r2SCAN with HSE06's shift gives amorphous germanium-antimony-tellurium-selenium (32 at.% Ge, 29 at.% Sb, 29 at.% Te and 10 at.% Se) (remark: a learned potential made the glass) a refractive index at 1550 nm of 4.975.
r2SCAN with HSE06's shift predicts that amorphous Ge22Sb9Te45Se24 (remark: a learned potential made the glass) has a refractive index at 1550 nm of 3.828.
r2SCAN with HSE06's shift predicts that amorphous Ge29Sb18S53 (remark: a learned potential made the glass) has a refractive index at 1550 nm of 3.019.
r2SCAN with HSE06's shift predicts that amorphous germanium-silicon-sulfur (22 at.% Ge, 44 at.% Si and 34 at.% S) (remark: a learned potential made the glass) has a refractive index at 1550 nm of 3.116.